Computed values

amorphous Ga-Zn oxide (Ga:Zn = 1:2), O atom (bonded to 2 Ga and 2 Zn; 3.69 Å from the defect) at an O vacancy holding one H (charge -1; as H on metal; the missing O was bonded to 1 Ga and 2 Zn; nearest metals Zn at 1.4 Å, Ga at 1.6 Å, Zn at 2.3 Å, Zn at 3.2 Å and Zn at 3.3 Å) by r2SCAN (remark: such values missed their lab check; a learned potential made the glass; metals trap two of the electrons, and in HSE06 such forms are almost never as stable as charge +1) → ¹⁷O quadrupolar coupling constant C_Q 2.21 MHz, quadrupole asymmetry parameter η 0.81
Hf(N(CH3)2)3* → Hf(N(CH3)2)2* + N(CH3)2* on the Hf/N-terminated HfN(100) surface by rev-vdW-DF2 (remark: this method puts whole depositions too far uphill) → reaction energy at infinite separation of the adsorbed species 0.11 eV